Computed values

crystal	space group	case	functional	remark	result
graphite (C)	#194	ε_[11-20] = -4.5%, uniaxial	LDA	-	ΔE vs. the undeformed cell 61.09 meV/atom; tension-positive uniaxial stress -52.28 GPa
YSeH	#187	under uniaxial strain of +2.4% in the [11-20] direction, other dimensions fixed	PBEsol	-	ΔE vs. the undeformed cell 4.790 meV/atom; tension-positive uniaxial stress 4.073 GPa
ordered Mg₀.₇₅Zn₀.₂₅O	#123	biaxially strained by -1.6% in the (001) plane	PET-MAD-S 1.6 (machine-learned potential)	-	ΔE vs. the undeformed cell 5.283 meV/atom; mean in-plane stress σ∥ (positive = tensile) -5.849 GPa
ordered Si₀.₅Ge₀.₂₅Sn₀.₂₅	#25	biaxially strained by +1.5% in the (001) plane	GFN1-xTB (tight binding)	-	ΔE vs. the undeformed cell 2.897 meV/atom; mean in-plane stress σ∥ (positive = tensile) 1.275 GPa
B1 NaBr	-	biaxially strained by +3% in the (111) plane	PBEsol+D3(BJ)	-	ΔE vs. the undeformed cell 4.612 meV/atom; mean in-plane stress σ∥ (positive = tensile) 1.036 GPa
zinc-blende ZnO	-	biaxially strained by -1.2% in the (001) plane	PBE	-	ΔE vs. the undeformed cell 1.163 meV/atom; mean in-plane stress σ∥ (positive = tensile) -1.254 GPa
InGaAlN₃	#156	biaxially strained by -2.4% in the (0001) plane	PBE	-	ΔE vs. the undeformed cell 17.61 meV/atom; mean in-plane stress σ∥ (positive = tensile) -9.065 GPa
cubic GaAs	-	biaxially strained by -2% in the (001) plane	GFN1-xTB (tight binding)	-	ΔE vs. the undeformed cell 5.243 meV/atom; mean in-plane stress σ∥ (positive = tensile) -1.802 GPa
D022 VAl3	I4/mmm	-1.6% uniaxial strain along [110]	MACE-MPA-0 (machine-learned potential)	-	ΔE vs. the undeformed cell 3.327 meV/atom; tension-positive uniaxial stress -4.805 GPa
ordered Mg₀.₅Zn₀.₅O	#187	biaxially strained by -1% in the (0001) plane	LDA	-	ΔE vs. the undeformed cell 1.887 meV/atom; mean in-plane stress σ∥ (positive = tensile) -2.845 GPa
rhombohedral Al₄C₃	#166	under uniaxial strain of +2.25% in the [0001] direction, other dimensions fixed	LDA	-	ΔE vs. the undeformed cell 6.433 meV/atom; tension-positive uniaxial stress 8.072 GPa
ScGaN2	P3m1	+1% biaxial strain in the (0001) plane	MACE-MPA-0 (machine-learned potential)	-	ΔE vs. the undeformed cell 1.402 meV/atom; mean in-plane stress σ∥ (positive = tensile) 1.683 GPa
hcp Ag	-	+1% equibiaxial strain in (0001), other strain components zero	PBE	doubtful	ΔE vs. the undeformed cell 2.247 meV/atom
ordered Sn₀.₂₅Si₀.₇₅	#42	biaxially strained by +0.5% in the (001) plane	r2SCAN	-	ΔE vs. the undeformed cell 0.515 meV/atom; mean in-plane stress σ∥ (positive = tensile) 0.668 GPa
KO₃Br	#160	+3.6% equibiaxial strain in (0001), other strain components zero	vdW-DF-cx	-	ΔE vs. the undeformed cell 7.703 meV/atom; mean in-plane stress σ∥ (positive = tensile) 1.891 GPa
AlH3	R-3c	+1.5% biaxial strain in the (0001) plane, other dimensions held	PBE	-	ΔE vs. the undeformed cell 0.317 meV/atom; mean in-plane stress σ∥ (positive = tensile) 0.732 GPa
TiSiC2	R3m	-1% biaxial strain in the (0001) plane	PBEsol	-	ΔE vs. the undeformed cell 3.402 meV/atom; mean in-plane stress σ∥ (positive = tensile) -4.232 GPa
face-centered cubic Au	-	biaxially strained by -2% in the (001) plane	PET-OMat-S (machine-learned potential)	-	ΔE vs. the undeformed cell 0.709 meV/atom; mean in-plane stress σ∥ (positive = tensile) -0.337 GPa
Si₂N₂O	#36	ε_[010] = +3%, uniaxial	PET-OMat-S (machine-learned potential)	-	ΔE vs. the undeformed cell 7.327 meV/atom; tension-positive uniaxial stress 6.548 GPa
ordered Cd₀.₅Zn₀.₅S	#115	+2.4% equibiaxial strain in (001), other strain components zero	PET-OMAD-S+D3(BJ) (machine-learned potential)	-	ΔE vs. the undeformed cell 10.96 meV/atom; mean in-plane stress σ∥ (positive = tensile) 3.283 GPa
rutile GeO2	P42/mnm	+3% biaxial strain in the (001) plane, other dimensions held	PBEsol	-	ΔE vs. the undeformed cell 20.62 meV/atom; mean in-plane stress σ∥ (positive = tensile) 10.92 GPa
alpha-quartz SiO₂	#152	ε_[0001] = +3.6%, uniaxial	non-SCC DFTB (tight binding)	-	ΔE vs. the undeformed cell 3.258 meV/atom; tension-positive uniaxial stress 2.371 GPa
antifluorite Li₂Se	-	ε_[111] = -1%, uniaxial	PBE	-	ΔE vs. the undeformed cell 0.430 meV/atom; tension-positive uniaxial stress -0.664 GPa
alpha-Ca	-	biaxially strained by +2% in the (111) plane	PBEsol	-	ΔE vs. the undeformed cell 3.536 meV/atom; mean in-plane stress σ∥ (positive = tensile) 0.724 GPa